DFT results

[PET-OMAD-S (machine-learned potential)] TiSi4TaC6 (space group P3m1): GH = 96.87 GPa, E_VRH = 249.6 GPa, single-crystal elastic constant C11 = 375.4 GPa, single-crystal elastic constant C12 = 108.2 GPa, single-crystal elastic constant C13 = 100.2 GPa, single-crystal elastic constant C33 = 400.4 GPa